Formula & Case & Method & Remark & Result \\
\hline
amorphous TiO2 surface with OH groups at a density of 4.1 nm⁻², following the adsorption step Ru(PhEt)(Et-chd) + O-H* → O-Ru(PhEt)(Et-chd·H)* & reaction Ru(PhEt)(Et-chd·H)* + H2 → RuH(PhEt)* + Et-chd·H2, lateral cell area 1.46 nm², under 10 Pa of gas & transition-state theory on optB88-vdW//r2SCAN+rVV10 & not checked against measurements; a higher saddle may lie on the way; a lower path may exist; one patch of a glass that a learned potential made; the precursor's own reaction is doubtful; the saddle may be that of another motion; with estimated vibrations & log10 of the net rate per site in s⁻¹, ignoring competing reactions (150 °C) -10.2; log10 of the net rate per site in s⁻¹, ignoring competing reactions (250 °C) -7.5; log10 of the net rate per site in s⁻¹, ignoring competing reactions (350 °C) -5.7; log10 of the net rate per site in s⁻¹, ignoring competing reactions (450 °C) -4.3 \\
bare (0001) face of ruthenium & reaction HfCl4 → HfCl3* + Cl* at a full inhibitor layer of N,N-dimethylaniline (bound by PhNMe2 → C8H10N* + ½ H2; 1.9 per nm²), less one molecule per cell,, lateral cell area 1.57 nm², under 10 Pa of gas & transition-state theory on rev-vdW-DF2//r2SCAN+rVV10 & not checked against measurements; from a constrained structure, not a true saddle; the product can fall back, so it assumes a further step that takes 1 s; with estimated vibrations & log10 of the net rate per site in s⁻¹, ignoring competing reactions (150 °C) -0.6; log10 of the net rate per site in s⁻¹, ignoring competing reactions (250 °C) -0.4; log10 of the net rate per site in s⁻¹, ignoring competing reactions (350 °C) -0.2 \\
methylated amorphous SiO2 (a model of SiOCH), with 2.8 Si-CH3 and 1.4 OH per nm² & reaction O-H* + Ru(C6H6)(chd) → O-Ru(chd)(C6H6·H)* (Ru(C6H6)(chd) = (benzene)(1,3-cyclohexadiene)ruthenium), 1.45 nm² cell, gas at 10 Pa & transition-state theory on HSE06-D3(BJ)//r2SCAN+rVV10 & r2SCAN+rVV10 missed its lab check on sticking probabilities; a higher saddle may lie on the way; a lower path may exist; one patch of a glass that a learned potential made; the product can fall back, so it assumes a further step that takes 1 s; the slab may have a lower form; with estimated vibrations & log10 of the net rate per site in s⁻¹, ignoring competing reactions (150 °C) -17.7; log10 of the net rate per site in s⁻¹, ignoring competing reactions (250 °C) -17.4; log10 of the net rate per site in s⁻¹, ignoring competing reactions (350 °C) -17.1; log10 of the net rate per site in s⁻¹, ignoring competing reactions (450 °C) -16.9 \\
amorphous Si3N4 with 4.3 NH2 and 4.3 NH per nm² & reaction [C5H8O2]H* + RuO4 → [C5H8O2]ORuO2(OH)* at a full inhibitor layer of pivalic acid (bound by tBuCOOH + NH2* → C5H9O2* + NH3; 3.4 per nm²), less one molecule per cell,, 1.16 nm² cell, gas at 10 Pa & transition-state theory on optB88-vdW//r2SCAN+rVV10 & not checked against measurements; an unconfirmed saddle; its edge-sharing tetrahedra may be unusually reactive; one patch of a glass that a learned potential made; the slab has a lower form; with estimated vibrations & log10 of the net rate per site in s⁻¹, ignoring competing reactions (150 °C) -4.7; log10 of the net rate per site in s⁻¹, ignoring competing reactions (250 °C) -3.8; log10 of the net rate per site in s⁻¹, ignoring competing reactions (350 °C) -3.4 \\